crystal; space group; case; functional; remark; result; lab value
Co; Fd3̄m, cubic; (001) surface, 4.3 Å film; PBE; -; work function Φ 3.95 eV; Co (P63/mmc): work function = 5 eV (approximate mid-value of reported values)
YSc₄N₅; R3̄m, rhombohedral; neutral missing N atom (v_N) (site 2 of 3), 30-atom cell, from the pure elements; SCAN; doubtful: it includes the strain energy of another functional's geometry; ΔE_f 3.94 eV; -